gaseous TiMeCl, name: chloro(methyl)titanium by ωB97M-V//ωB97X-D3(BJ) (remark: a ground state's spin is unsure) -> Ti 4s share of the extra electron's orbital in the relaxed anion 51 %, Ti 3d share of the extra electron's orbital in the relaxed anion 40 %, share of the extra electron's orbital in the relaxed anion that lies outside the free atoms' occupied shells 7 %, root-mean-square radius of the extra electron's orbital in the relaxed anion 2.2 Å
gaseous TiI, name: titanium monoiodide by ωB97M-V//ωB97X-D3(BJ) -> Ti 4s share of the extra electron's orbital in the relaxed anion 79 %, I 5p share of the extra electron's orbital in the relaxed anion 4 %, Ti 3d share of the extra electron's orbital in the relaxed anion 4 %, share of the extra electron's orbital in the relaxed anion that lies outside the free atoms' occupied shells 12 %, root-mean-square radius of the extra electron's orbital in the relaxed anion 2.5 Å
gaseous TiCl, name: titanium monochloride by ωB97M-V//ωB97X-D3(BJ) -> Ti 4s share of the extra electron's orbital in the relaxed anion 80 %, Ti 3d share of the extra electron's orbital in the relaxed anion 4 %, share of the extra electron's orbital in the relaxed anion that lies outside the free atoms' occupied shells 13 %, root-mean-square radius of the extra electron's orbital in the relaxed anion 2.5 Å
gaseous TiCl(NH3), name: amminechlorotitanium by ωB97M-V//ωB97X-D3(BJ) (remark: spin-contaminated) -> Ti 4s share of the extra electron's orbital in the relaxed anion 44 %, H 1s share of the extra electron's orbital in the relaxed anion 9 %, Ti 3d share of the extra electron's orbital in the relaxed anion 9 %, N 2s share of the extra electron's orbital in the relaxed anion 6 %, share of the extra electron's orbital in the relaxed anion that lies outside the free atoms' occupied shells 32 %, root-mean-square radius of the extra electron's orbital in the relaxed anion 3.4 Å
gaseous TiCl(OEt), name: chloro(ethoxo)titanium by ωB97M-V//ωB97X-D3(BJ) -> Ti 4s share of the extra electron's orbital in the relaxed anion 58 %, Ti 3d share of the extra electron's orbital in the relaxed anion 36 %, share of the extra electron's orbital in the relaxed anion that lies outside the free atoms' occupied shells 5 %, root-mean-square radius of the extra electron's orbital in the relaxed anion 2.2 Å
gaseous Ti(OH), name: hydroxotitanium by ωB97M-V//ωB97X-D3(BJ) -> Ti 4s share of the extra electron's orbital in the relaxed anion 78 %, share of the extra electron's orbital in the relaxed anion that lies outside the free atoms' occupied shells 17 %, root-mean-square radius of the extra electron's orbital in the relaxed anion 2.7 Å
gaseous TiCl2(NH3), name: amminedichlorotitanium by ωB97M-V//ωB97X-D3(BJ) (remark: a ground state's spin is unsure; spin-contaminated) -> Ti 4s share of the extra electron's orbital in the relaxed anion 24 %, H 1s share of the extra electron's orbital in the relaxed anion 11 %, Ti 3d share of the extra electron's orbital in the relaxed anion 8 %, N 2s share of the extra electron's orbital in the relaxed anion 6 %, share of the extra electron's orbital in the relaxed anion that lies outside the free atoms' occupied shells 48 %, root-mean-square radius of the extra electron's orbital in the relaxed anion 3.6 Å